Calculated properties

When the neutral point defect H_i in HfPtGe [P31m] (27-atom supercell, referenced to the pure elements) is calculated with PET-OMat-S (machine-learned potential), the formation energy is 0.40 eV.
We ran r2SCAN+D3(BJ)-ATM on the neutral point defect Va_Cs (next to 2 H) in Cs4TeHI [I4mm] (35-atom supercell, referenced to the pure elements) (remark: doubtful: it includes the strain energy of another functional's geometry) and found that its formation energy is 2.71 eV.
We ran DFT-HSE06 on the neutral point defect Sn_S (4-fold site) in CaSn2S4 [Ama2] (28-atom supercell, referenced to the pure elements) and found that its formation energy is 2.37 eV.
When the neutral point defect In_Au in Na3AuIn2 [Fd-3m] (24-atom supercell, referenced to the pure elements) is calculated with DFT-r2SCAN, the formation energy is 0.78 eV.
We ran DFT-r2SCAN on the neutral point defect As_P (site 1 of 2) in ordered In0.375Ga0.625P0.25As0.75 [P1] (32-atom supercell, referenced to the pure elements) and found that its formation energy is 0.07 eV.
We ran optB86b-vdW on the neutral point defect Va_V (site 2 of 2) in ordered Ta1.5Nb0.5VC3 [P4mm] (48-atom supercell, referenced to the pure elements) (remark: doubtful: it includes the strain energy of another functional's geometry) and found that its formation energy is 4.24 eV.
When the neutral point defect Va_As (site 2 of 2) in Al3PAsSb [P3m1] (48-atom supercell, referenced to the pure elements) is calculated with PBEsol+D3(BJ) (remark: doubtful: it includes the strain energy of another functional's geometry), the formation energy is 3.53 eV.
When the neutral point defect Cu_In in MgCuIn4 [I4/mcm] (24-atom supercell, referenced to the pure elements) is calculated with DFT-PBEsol, the formation energy is 0.61 eV.
We ran DFT (LDA) on the neutral point defect F_i in MgPbSe2 [P-1] (32-atom supercell, referenced to the pure elements) (remark: doubtful: it includes the strain energy of another functional's geometry) and found that its formation energy is -2.88 eV.
When a neutral Ge vacancy in YIrGe [Pnma] (24-atom cell, from the pure elements) is calculated with r2SCAN+SOC (remark: doubtful: it includes the strain energy of another functional's geometry), the formation energy is 2.94 eV.
We ran SOGGA on a neutral Ag-on-Mo antisite (8-fold site) in Mo3Ag [Cmmm] (36-atom cell, Mo-rich) (remark: doubtful: it includes the strain energy of another functional's geometry) and found that its formation energy is 1.06 eV.
When a neutral Pt-on-Ca antisite in SrCa2Pt8Pd [C2/m] (36-atom cell, from the pure elements) is calculated with DFT-r2SCAN, the formation energy is 3.48 eV.